Crystal  Symmetry  System  Theory  Remark  Result
monoclinic hafnia  P21/c  Al replacing Hf  r2SCAN with HSE06 band edges + a polaron self-interaction correction  a charge may not be stable; the host's gap may be too narrow; the carriers probably lie mostly on the host's atoms; this method missed its lab check  trap level Et − Ev (0/1-) 1.15 eV; trap depth Ec − Et (0/1-) 4.53 eV
LaIr2B2C  I4/mmm  r2SCAN structure  r2SCAN with spin–orbit coupling + Boltzmann transport with a constant relaxation time  the same calculation in r2SCAN missed its lab check on Hall coefficients for a constant mean free path  295 K ordinary Hall coeff. (low field, B along a, − for electrons, + for holes) 4.56 ×10⁻¹⁰ m³/C; ordinary weak-field Hall coefficient at 295 K with the field along the c axis (negative for electron-like carriers) 0.328 ×10⁻¹⁰ m³/C; ordinary Hall effect (OHE) coefficient averaged over orientations at 295 K (weak field, negative for electrons) 3.15 ×10⁻¹⁰ m³/C